Calculated properties

At the r²SCAN with spin–orbit coupling level, SrAg2GeSe2S2 [C2] (remark: The undoped crystal's own electrons and holes change the coefficient by 10 μV/K or more up to 10¹⁸ per cm³ at 900 K, and the second set's often at heavier doping and lower temperature too. Those values hang on the gap, and on giving electrons and holes the same relaxation time. r2SCAN usually makes a gap too narrow. HSE06 gives these bands a gap of 1.09 eV) shows a carrier concentration n = p in the undoped material at 300 K of 5.2e+13 cm⁻³, a carrier concentration n = p in the undoped material at 600 K of 5.9e+16 cm⁻³ and a carrier concentration n = p in the undoped material at 900 K of 8.8e+17 cm⁻³.
According to HSE06, Sr2FeGaO5 [Cmc21] has an ion-clamped dielectric constant of 3.85, an index of refraction (n) of 1.96, an optical birefringence of 0.163, a sub-gap reflectivity R of 0.105 and an electronic polarizability of 13.8 Å³ per formula unit.